Simulation summary

Compound  Space group  System  Functional  Remark  Result
SnTiNb$_2$S$_8$  C2, #5  2D sheet, 1 layer  BEEF-vdW  -  work function 5.80 eV
Na$_2$BiSbO$_4$  C2, #5  $\mathrm{N_{O}}$ center (3-fold site), 1 in 16  WC  doubtful  computed maximum bandgap in the neighbourhood of the Fermi energy 0.644 eV
Au2N4TeSe  P1  -  OFR2  doubtful: it includes the strain energy of another functional's geometry  ΔE$_f$ -0.02 eV per atom
Ti$_8$In(100)  I4/mmm, #139  17.7 Å film  N12  doubtful: it includes the strain energy of another functional's geometry  surface energy γ 2.27 J m⁻²
Sn2GeTe4  P-1  Al substituting for Sn, 1 in 10  HSE03  -  D(E) averaged from about 0.4 eV below to about 0.4 eV above E$_F$ 0.323 states/eV per atom
Mg$_2$NiAl$_3$  P6$_3$/mmc, #194  -  DFT-r2SCAN  -  D(E) averaged from about 0.4 eV below to about 0.4 eV above E$_F$ 0.292 states/eV per atom
Y$_3$ZrAs$_4$  Cmmm, #65  -  DFT-HSE06  -  D(E) averaged from about 0.4 eV below to about 0.4 eV above E$_F$ 0.212 states/eV per atom
L12 Pt$_3$Ag  -  $\mathrm{Fe_{Ag}}$ center, 1 in 8  PET-OMat-S (machine-learned potential)  -  substitutional energy -0.98 eV